{"compound": "10^20.7 cm⁻³ Nb-doped WS2 from growth at 600 °C and anion share 0", "method": "r²SCAN", "remark": "an upper limit", "base-10 logarithm of the compensating charge per cubic centimeter": 12}